Calculated properties

formula & space group & functional & remark & heat of formation [eV atom⁻¹] \\
\hline
HfPo & F-43m & DFT (r2SCAN) & - & 0.62 \\
GaYGe & P6$_3$/mmc, no. 194 & OFR2 & doubtful: it includes the strain energy of another functional's geometry & -0.66 \\
TaLaN$_2$O & P4mm, no. 99 & hybrid DFT (HSE06) & - & -2.01 \\
CrTi$_2$N & P6$_3$/mmc, no. 194 & optPBE-vdW & doubtful: it includes the strain energy of another functional's geometry & -0.80 \\